Q: What does DFT (r2SCAN) give for Bi_Sn in SnGe11 [Cm] (1 in 4)?
A: The density of states within about 0.4 eV of the Fermi level is 0.138 states/eV per atom.

Task: estimate the PBEsol+DMFT result for cubic perovskite BaMoO3 [Pm-3m].
Answer: largest lasting moment of a d shell in the paramagnet 0.472 μB and largest instantaneous moment of a d shell 1.789 μB

Q: What does DFT (PBEsol) give for Mg2PdGa3 [P6_3/mmc]?
A: The lowest optical phonon at the zone centre (negative if imaginary) is 52.92 cm⁻¹.

Task: estimate the DFT (r2SCAN) result for the (110) surface of Ti2RuNi2Al5 [P4/mmm] (4.1 Å film).
Answer: work function 4.40 eV

Task: estimate the DFT (r2SCAN) result for Zr3W3N4 [C2].
Answer: density of states within about 0.2 eV of the Fermi level 0.437 states/eV per atom

Task: estimate the hybrid DFT (HSE06) result for a neutral Sn vacancy in SnClBr [Pnma] (24-atom cell).
Answer: calculated widest gap near the Fermi level 2.289 eV and calculated gap between filled and empty levels 2.289 eV

Q: What does HSE03 give for the (100) surface of CoCuAl [P21/m] (11.5 Å film) (remark: doubtful: it includes the strain energy of another functional's geometry)?
A: The surface energy is 1.74 J/m2.

Q: What does DFT (r2SCAN) give for Mo_Cr in ordered Hf0.5Zr0.5Cr2 [F-43m] (1 in 16)?
A: The density of states within about 0.4 eV of the Fermi level is 0.716 states/eV per atom.

Q: What does hybrid DFT (HSE06) give for ordered In0.2Ga0.8Sb [I-4]?
A: The lattice constant a is 9.831 Å, the lattice constant c is 6.223 Å, the density is 5.536 g/cm³, the mean distance to the nearest neighbour is 2.677 Å and the shortest distance between two atoms is 2.660 Å.

Q: What does DFT (r2SCAN) give for a ZrNb2CN2(10-10) slab [P-3m1] (5.5 Å film)?
A: The density of states within about 0.2 eV of the Fermi level is 0.469 states/eV per atom.

Task: estimate the DFT (PBEsol) result for a (001) film of CdSn4Se5 (about 15 Å thick ({100} on the underlying cubic axes)).
Answer: density of states within about 0.2 eV of the Fermi level 0.145 states/eV per atom

Q: What does EAM (force field) give for a FePdNi4(100) slab [C2/m] (15.1 Å film)?
A: The surface energy is 1.90 J/m2.

Task: estimate the DFT (r2SCAN) result for uranium monobismuthide [Fm-3m] (remark: doubtful).
Answer: longitudinal speed of sound in a polycrystal 2.879 km/s, transverse speed of sound in a polycrystal 1.612 km/s and elastic Debye temperature 164.0 K

Task: estimate the DFT (PBEsol) result for a neutral O vacancy in MgLa3O [Pm-3m] (40-atom cell, from the pure elements).
Answer: formation energy 6.97 eV

Q: What does PET-OMat-S (machine-learned potential) give for Fe7Co5Ni2 [P4/mmm]?
A: The elastic constant C44 is 115.2 GPa and the Poisson's ratio (Hill average) is 0.361.

Q: What does DFT (r2SCAN) give for Zn substituting for In (next to 5 Ca, 3 In, 3 Pt and 1 Sn) in Ca2Pt2In3Sn [Cm] (8.33% Zn)?
A: The lattice constant a is 10.58 Å, the lattice constant b is 4.419 Å, the lattice constant c is 7.683 Å, the mean distance from the doped site to its 12 nearest neighbours is 3.124 Å and the change in volume per atom is -0.836 %.